DFT-PBEsol run on Hg2Zn6S6TeSe in Pm finished: volume = 22.0 Å³ per atom
DFT-r2SCAN run on Sr4SbAs in P4/mmm, substitutional barium on the strontium site (Ba_Sr), sublattice concentration 1/16 finished: substitution energy = 0.00 eV
DFT-HSE06 run on LaMnSbO6 in P312 finished: formation energy = -2.21 eV per atom
DFT-r2SCAN run on In6AlP2As5 in Cm finished: calculated widest gap near the Fermi level = 0.510 eV, calculated gap between filled and empty levels = 0.510 eV
r2SCAN+D3(BJ) run on LaSAt in R-3m, neutral At vacancy, 24-atom cell finished: mean outward shift of the defect site's first shell of neighbours = 0.027 Å, largest shift of a host atom = 0.044 Å
r2SCAN+SOC run on SrIr2In2 in I4/mmm finished: density of states within about 0.2 eV of the Fermi level = 0.444 states/eV per atom
HISS run on ZnReF6 in R-3, (11-20) slab, d_slab = 5.2 Å finished: ionization energy = 8.21 eV
r2SCAN+rVV10 run on Sc2CoGa in P4/mmm, substitutional rhodium on the cobalt site (Rh_Co), sublattice concentration 1/8 finished: density of states within about 0.4 eV of the Fermi level = 0.434 states/eV per atom, spin polarisation near the Fermi level = 22.72 %, net spin moment of the cell = 6.197 μB, largest spin moment on one atom = 1.503 μB
SevenNet-l3i5 (machine-learned potential) run on Ti3Co2Cu3 in P-62m, (10-10) slab, d_slab = 16.8 Å finished: surface energy = 2.31 J/m²
PET-MAD-S 1.6 (machine-learned potential) run on NbRhAu in I4mm, (110) slab, d_slab = 7.1 Å finished: surface energy = 1.76 J/m²
DFT-r2SCAN run on Al4TeS3Se2 in Cm finished: mean distance from S to its 3 nearest neighbours = 2.304 Å, mean distance from Te to its 3 nearest neighbours = 2.638 Å
DFT-HSE06 run on LaAuGe in P-6m2, (11-20) slab, d_slab = 11.0 Å finished: density of states within about 0.2 eV of the Fermi level = 0.427 states/eV per atom
SevenNet-0 (machine-learned potential) run on TiWB2 in Amm2, neutral tungsten-on-titanium antisite defect (W_Ti), pure-element reservoirs, 28-atom supercell finished: formation energy = 0.99 eV
DFT-HSE06 run on Ti4Ni2P3 in Amm2, substitutional zirconium on the titanium site (Zr_Ti) (site 1 of 3), sublattice concentration 1/16 finished: density of states within about 0.4 eV of the Fermi level = 0.353 states/eV per atom
DFT-HSE06 run on SnAl2O4 in Ama2 finished: lattice constant a = 8.329 Å, lattice constant b = 9.422 Å, lattice constant c = 5.048 Å
DFT-PBEsol run on PtSnSe, slab cut parallel to the (100) plane, ≈9 Å thick, Sn → Pb substitution at the outermost Sn sites finished: work function = 4.58 eV
r2SCAN+SOC run on Ti3TaRu2 in P4/mmm, (110) slab, d_slab = 6.5 Å finished: density of states within about 0.2 eV of the Fermi level = 0.740 states/eV per atom
PBEsol+DMFT run on CoPd3Ni4 in I4/mmm finished: largest lasting moment of a d shell in the paramagnet = 1.765 μB, largest instantaneous moment of a d shell = 1.936 μB
DFT-r2SCAN run on RbZnInAs2 in C2/m, (100) slab, d_slab = 13.5 Å finished: electron affinity = 3.21 eV
HSE03 run on NbPd2 in Immm, (010) slab, d_slab = 7.8 Å (remark: doubtful: it includes the strain energy of another functional's geometry) finished: surface energy = 2.39 J/m²
r2SCAN+rVV10 run on Pb5Se2Te3 in R-3m, (11-20) surface, 8.9 Å film finished: surface energy = 0.42 J/m²
BEEF-vdW run on ScCuIn in P6_3/mmc, (11-20) slab, d_slab = 6.7 Å finished: work function = 4.36 eV
DFT-HSE06 run on BaWN3 in P1, substitutional carbon on the nitrogen site (C_N) (site 5 of 6), sublattice concentration 1/18 (remark: doubtful: it includes the strain energy of another functional's geometry) finished: substitution energy = 1.21 eV
DFT-HSE06 run on Ir2Si in Pnma finished: density of states within about 0.4 eV of the Fermi level = 0.336 states/eV per atom